Computed values

Compound; Space group; Method; Remark; Maximum local magnetic moment [μB]; Saturation magnetization [T]; Spin polarization ratio at the Fermi energy (absolute value) [%]; Energy advantage of parallel spin alignment over the best alternative arrangement [meV per magnetic atom]
Y4TeS2; #166; r2SCAN+rVV10; the magnetic order is undecided; 0.04; 0.01; 50; 3
Cu3Pt3S8; R-3m; r²SCAN; -; 0.31; 0.00; 0.00; -10